Computed values

WC run on potassium fluoride (KF) (No. 221), S atom occupying a F lattice site (SF), substitution level 1/16 finished: total magnetic moment per cell = 1 μ_B, highest spin moment of any atom = 0.694 μ_B
DFT-PBEsol run on barium zirconium oxide (BaZrO3) (No. 140), Na atom occupying a Zr lattice site (NaZr), substitution level 1/8 finished: total magnetic moment per cell = 2.986 μ_B, highest spin moment of any atom = 0.325 μ_B
r2SCAN+D3(BJ) run on HfS3 (P21/m), Ge substituting for S (site 3 of 3), 1 in 24 finished: total magnetic moment per cell = 2 μ_B, highest spin moment of any atom = 0.577 μ_B
GAM run on trirutile MgBi2O6, Re atom occupying a Bi lattice site (ReBi), substitution level 1/8 finished: total magnetic moment per cell = 0.087 μ_B, highest spin moment of any atom = 0.023 μ_B